- tetragonal Ba₂IrO₄ (I4/mmm, No. 139), -1.5% uniaxial strain parallel to [100]: DFT-LDA (remark: without LO-TO splitting) highest-frequency Γ mode without LO–TO splitting 695 cm^-1
- fluorite-type AuGa₂: SCAN mean density of states in a window of roughly ±0.2 eV centred on E_F 0.284 states/eV per atom, Fermi velocity averaged over the Fermi surface 11.50 10⁵ m/s
- cubic CuIn (Pm3̄m, No. 221): DFT (PBE) enthalpy of formation 0.13 eV atom⁻¹
- orthorhombic Fe₂CuNi₅ (Pmmm, No. 47), (001) biaxial strain, ε = +1%: PW91 net magnetic moment μ 1.12 μ_B/atom
- rhombohedral NaInF₄ (R3̄m, No. 166): DFT-LDA C33 97.03 GPa, C44 37.40 GPa, VRH Poisson's ratio 0.316, longitudinal wave speed c_L in a polycrystal 4.942 km s⁻¹, transverse wave speed c_T in a polycrystalline solid 2.563 km s⁻¹, Debye temperature derived from elastic moduli 373.2 K
- NaCrF4 (P21/c): PBE+U enthalpy of formation -3.08 eV atom⁻¹
- cubic MgCr₄O₈ (F4̄3m, No. 216), (001) biaxial strain, ε = +1%: DFT (PBE) crystal density 4.091 g/cm3, average nearest-neighbour interatomic distance 1.950 Å, minimum first-shell coordination distance d_min of O 1.926 Å, longest O bond length in the first coordination shell 2.014 Å, strain perpendicular to the (001) plane -1.079 %
- trigonal CoAl₂ (P3̄m1, No. 164), (101̄0)-layered antiferromagnetic order: DFT-LDA net magnetic moment μ 0.00 μ_B/atom
- NbO₂, 2D slab: PET-MAD-S 1.6 (machine-learned potential) (remark: without LO-TO splitting) highest-frequency Γ mode without LO–TO splitting 575 cm^-1
- rhombohedral GdYO₂ (R3m, No. 160), (0001) biaxial strain, ε = +2%: DFT (PBE) Fermi velocity averaged over the Fermi surface 1.620 10⁵ m/s, highest spin moment of any atom 6.897 μB, total energy per atom referenced to zero strain 7.371 meV/atom, ⟨σ_∥⟩ (tension positive) 3.587 GPa
- TaRe₂S₅Se, 2D slab: DFT (PBEsol) (remark: doubtful) work function Φ 4.62 eV
- rhombohedral GeSb₂S₄ (R3m, No. 160): rVV10 (remark: doubtful: the gap is so narrow that the bands may be inverted) CBM effective mass 3.13 m0
- trigonal KAlSnO₄ (P31c, No. 159): DFT (r2SCAN) enthalpy of formation -2.31 eV atom⁻¹
- orthorhombic SiO₂ (Ima2, No. 46), (100) biaxial strain, ε = +1.5%: DFT (r2SCAN) CBM effective mass 0.61 m0 [experiment: SiO2 (amorphous): electron mass 0.5 m_e (film, tunnelling effective mass, thermally grown thin oxide, Fowler-Nordheim tunnelling)]
- YAlN2 (R-3m): DFT (PBEsol) bulk modulus 198 GPa
- monoclinic CoPt₇Ni₆ (C2/m, No. 12), +1.5% uniaxial strain parallel to [001]: DFT-LDA mean density of states in a window of roughly ±0.4 eV centred on E_F 1.520 states/eV per atom, spin polarisation in the vicinity of the Fermi level -25.43 %, highest spin moment of any atom 1.771 μB, total energy per atom referenced to zero strain 1.948 meV/atom, uniaxial stress σ (positive in tension) 3.323 GPa
- tetragonal Li₂Fe₂PAs (P4mm, No. 99), ferromagnetic configuration: DFT (PBE) volume per atom 14.0 A^3/atom
- rhombohedral MgGeN₂ (R3m, No. 160): PET-OMAD-S+D3(BJ) (machine-learned potential) volume per atom 11.7 A^3/atom
- orthorhombic Cu₂MnSn (Cmcm, No. 63), under biaxial strain of -2.25% in the (100) plane, other dimensions fixed: SCAN mean density of states in a window of roughly ±0.2 eV centred on E_F 0.400 states/eV per atom, spin polarisation in the vicinity of the Fermi level -32.53 %, highest spin moment of any atom 3.835 μB [experiment: unstrained Cu2MnSn (Heusler, Fm-3m): ordered moment 4.1 μB (for Mn)]
- trigonal W₂SSe₂Te (P3m1, No. 156), ordered, space group P3m1, 22% unlike pairs: HSEsol (remark: doubtful: a label or description may not fit the structure that was computed) calculated bandgap energy 0.94 eV
- GeS, sheet: DFT (PBE) (remark: doubtful) ionization energy 6.54 eV
- orthorhombic Cd₂ZnTe₃ (Cmc2₁, No. 36), under biaxial strain of +2% in the (010) plane, other dimensions fixed: DFT (PBEsol) average nearest-neighbour interatomic distance 2.726 Å, minimum first-shell coordination distance d_min of Zn 2.652 Å, longest Zn bond length in the first coordination shell 2.703 Å
- hexagonal ordered Ta₀.₂₅Nb₀.₇₅N (P6̄m2, No. 187), ε = +1.5% along [0001], all other strain components zero: PW91 mean density of states in a window of roughly ±0.2 eV centred on E_F 0.081 states/eV per atom
- trigonal Pb₃Ge₅ (P3m1, No. 156): DFT (PBEsol) mean density of states in a window of roughly ±0.2 eV centred on E_F 0.329 states/eV per atom
- cubic Gd₄IrNi₆Si₆ (Im3̄m, No. 229): PBE+U enthalpy of formation -0.70 eV atom⁻¹
- Pb2Si3CGe4 (R3m): DFT (PBEsol) volume per atom 22.4 A^3/atom
- cubic CaTiO₃: PET-MAD-S 1.6+D3(BJ) (machine-learned potential) bulk modulus 193 GPa [experiment: CaTiO3 (Pnma): bulk modulus 176 GPa]
- anti-CdCl2-type Cs₂O, under biaxial strain of +2.4% in the (0001) plane, other dimensions fixed: DFT (PBEsol) frequency of the lowest Γ-point optical mode (negative values denote imaginary frequencies) 49.04 cm^-1, mean high-frequency relative permittivity 4.467, orientationally averaged refractive index in the long-wavelength limit 2.114
- orthorhombic MgSO₄ (Cmcm, No. 63), -1.5% uniaxial strain parallel to [010]: DFT-LDA CBM effective mass 0.50 m0
- orthorhombic HfSiO₄ (Fmmm, No. 69), -2.4% uniaxial strain parallel to [010]: DFT (r2SCAN) length of lattice vector a 5.592 Å, b-axis lattice constant 13.16 Å, unit-cell edge length c 15.15 Å, crystal density 3.224 g/cm3, average nearest-neighbour interatomic distance 1.715 Å, minimum first-shell coordination distance d_min of Hf 1.907 Å [experiment: unstrained HfSiO4 (hafnon, I41/amd): density 6.97 g/cm³ (calculated from X-ray cell, synthetic)]
- rhombohedral ordered Ge₁.₅Si₁.₅N₄ (R3, No. 146): DFT (PBEsol) (remark: doubtful) harmonic average of the effective mass of holes over crystal directions 1.478 m0
- FeNiB2 (Amm2): DFT (PBE) mean density of states in a window of roughly ±0.2 eV centred on E_F 0.391 states/eV per atom, Fermi velocity averaged over the Fermi surface 3.453 10⁵ m/s, spin polarisation in the vicinity of the Fermi level 10.02 %, highest spin moment of any atom 1.195 μB